Simulation summary

We ran hybrid DFT (HSE06) on an isolated sheet of As2Se2SnTe2 and found that its calculated direct band gap is 0.685 eV.